DFT results

According to DFT-PBEsol, zb-GaN:Be,Si with Be on 16.7% and Si on 16.7% of cation sites (0 GPa, Ga32Be8Si8N48 quasirandom supercell, single configuration) (remark: the same calculation in HSE06 missed its lab check) has a calculated bandgap (counting any defect levels) of 2.42 eV. At the HSE06 on r²SCAN+rVV10 geometries level, the tetragonal polymorph of ZrO2 (P42/nmc) with 9.38% of its cation sites taken by Sc and 9.38% by V (0 GPa, Zr26Sc3V3O64 quasirandom supercell, single configuration) (remark: not checked against measurements) shows a calculated bandgap (counting any defect levels) of 3.70 eV. At the HSE06 on r²SCAN+rVV10 geometries level, Hf0.5Zr0.5O2:Ba (Pca2₁, 3.12% cation-site substitution, 1.56% of O sites vacant for charge balance) (in-plane lattice fixed to the polar phase's (111) plane at 0% biaxial strain, most stable orientation of this phase, one Zr16Hf15BaO63 special quasirandom structure) (remark: not checked against measurements) shows a calculated bandgap (counting any defect levels) of 5.40 eV. According to r²SCAN+rVV10, silicon and tin co-doped ZrO2, monoclinic P21/c polymorph, 6.25% and 6.25% of cation sites respectively (0 GPa, Zr28Si2Sn2O64 quasirandom supercell, single configuration) (remark: not checked against measurements; the monoclinic phase is strongly distorted; a more distorted form of the stress-free monoclinic phase is lower) has a calculated bandgap (counting any defect levels) of 4.17 eV. According to HSE06 on r²SCAN+rVV10 geometries, the tetragonal polymorph of HfO2 (P42/nmc) with 12.5% of its cation sites taken by Y and 6.25% by Mo (0 GPa, Hf26Y4Mo2O64 quasirandom supercell, single configuration) (remark: not checked against measurements; the tetragonal cell is distorted, and is tetragonal only on average) has a calculated bandgap (counting any defect levels) of 3.61 eV. At the HSE06 on r²SCAN+rVV10 geometries level, zinc- and hafnium-codoped wurtzite AlN, with 8.33% and 8.33% of cation sites occupied, respectively ((0001) film under -3% biaxial strain, one quasirandom Al40Zn4Hf4N48 supercell, lowest of the unconstrained polarization-reversal paths found, 48 f.u. reversed) shows a calculated bandgap (at the transition state) of 3.56 eV. At the HSE06 on r²SCAN+rVV10 geometries level, HfO2:Sr (monoclinic P21/c, 6.25 cat.% Sr, compensating V_O at 3.12% of O sites, dopants sequentially filling adjacent cation planes ⊥ polar-phase c axis) (fully relaxed Hf30Sr2O62 supercell) (remark: not checked against measurements) shows a calculated bandgap (counting any defect levels) of 5.54 eV. At the HSE06 on r²SCAN+rVV10 geometries level, antipolar orthorhombic (Pbca) HfO2 with N on 3.12% of the anion sites and H on 3.12% of the anion sites (stress-free, Hf32O60N2H2 cell) (remark: not checked against measurements) shows a calculated bandgap (counting any defect levels) of 5.17 eV. At the DFT (LDA) level, HfO2:Lu (Pca2₁, 6.25% cation-site substitution, 1.56% of O sites vacant for charge balance) (in-plane lattice fixed to the polar phase's (001) plane at 0% biaxial strain, most stable orientation of this phase, one Hf30Lu2O63 special quasirandom structure) (remark: not checked against measurements) shows a calculated bandgap (counting any defect levels) of 3.37 eV. According to r²SCAN+rVV10, Y-doped tetragonal (P42/nmc) Hf0.5Zr0.5O2 with Y on 12.5% of cation sites and compensating vacancies on 3.12% of O sites (in-plane lattice fixed to the polar phase's (111) plane at 0% biaxial strain, most stable orientation of this phase, one Hf14Zr14Y4O62 special quasirandom structure) (remark: not checked against measurements; the tetragonal cell is distorted, and is tetragonal only on average) has a calculated bandgap (counting any defect levels) of 4.32 eV. According to DFT (LDA), B1-phase ZnO with Mn occupying 4.17% of cation sites (0 GPa, Zn46Mn2O48 quasirandom supercell, single configuration) (remark: the same calculation in HSE06 missed its lab check) has a calculated bandgap (counting any defect levels) of 0.00 eV. According to DFT-PBEsol, rock salt GaN with Be on 4.17% of the cation sites and Ti on 4.17% of the cation sites (stress-free, one quasi-random Ga44Be2Ti2N48 cell) (remark: the same calculation in HSE06 missed its lab check) has a calculated bandgap (counting any defect levels) of 0.82 eV. According to HSE06 on r²SCAN+rVV10 geometries, Hf0.5Zr0.5O2:Sr (Pca2₁, 3.12% cation-site substitution, 1.56% of O sites vacant for charge balance) (ε = -3% (biaxial), (001) film, Zr16Hf15SrO63 SQS supercell, uniform P reversal, spacer and polar layers trading places) has a calculated bandgap (at the transition state) of 5.36 eV. At the HSE06 on r²SCAN+rVV10 geometries level, Hf0.5Zr0.5O2:Zn (Pca2₁, 3.12% cation-site substitution, 1.56% of O sites vacant for charge balance) (ε = -2% (biaxial), (111) film, Zr16Hf15ZnO63 SQS supercell, uniform P reversal, spacer and polar layers trading places) shows a calculated bandgap (at the transition state) of 5.35 eV. According to HSE06 on r²SCAN+rVV10 geometries, a bilayer of GaSe-type GaInSe2 (Se-Ga-In-Se from the bottom) on ZrSe2 in AbC BccB stacking (atomic planes listed from the bottom, A/B/C for anions, layers strained to share one in-plane unit cell) (remark: not checked against measurements) has a calculated bandgap of 1.24 eV. According to HSE06 on r²SCAN+rVV10 geometries, barium and niobium co-doped o-HfO2 (Pbcn), dopant contents 6.25% Ba and 12.5% Nb of cation sites (0 GPa, Hf26Nb4Ba2O64 quasirandom supercell, single configuration) (remark: not checked against measurements) has a calculated bandgap (counting any defect levels) of 4.51 eV.